Computed values

## tetragonal PbTiO₂S (space group P4/mmm)
mBJ results
calculated bandgap energy: 0.48 eV